DFT results

We ran HSE06 ΔSCF on r2SCAN geometries on an In atom (with a share of the trapped electrons; neighbours O at 2.07, 2.09 and 2.21 Å; nearest metal Zn at 2.63 Å; 1.83 Å from the defect) at an O vacancy holding one H (charge -1; as H on metal; the missing O was bonded to 2 In, 1 Ga and 1 Zn; nearest metals Zn at 1.8 Å, In at 1.8 Å, Ga at 1.9 Å, In at 2.7 Å and Ga at 3.3 Å) in amorphous InGaZnO4 quenched at 270 K/ps (remark: not checked against measurements; a learned potential made the glass; it may ionize in a larger cell; metals trap two of the electrons, and in HSE06 such forms are almost never as stable as charge +1; includes a lasting rearrangement of the glass; without the cell's charged background, about 0.2 eV higher per unit of positive charge) and found that its In 3d chemical shift in binding energy, referenced to the average of all In sites in the defect-free film is -1.01 eV.